First-principles data

Within HSE06, K₂Ga₂Te₃ (C2/m, No. 12) is found to have a calculated Eg of 1.8 eV.

Al₃BC₃ (P6₃/mmc, No. 194) was studied in HSE06, where its calculated Eg equals 2.6 eV.

PbSnSe₂ (R3m, No. 160) was studied in HSE06, where its calculated Eg equals 0.4 eV.

Within r²SCAN+rVV10, CdI2-type titanium dichloride (P3̄m1, No. 164) is found to have a calculated Eg of 0.7 eV.